DFT results

formula & symmetry & system & functional & result & expt. \\
\hline
hafnium nickel silicide HfNi2Si2 & I4/mmm, no. 139 & (100) surface, d_slab = 5.6 Å & PBE & average nearest-neighbour interatomic distance 2.348 angstrom; distance between the top and bottom atomic planes of the slab 4.196 angstrom; minimum distance between any two atoms 2.203 angstrom & - \\
CaB6 & Pm-3m & - & r2SCAN & cell parameter a 4.138 angstrom & a = 4.15 Å (CaB6 type (D21)) \\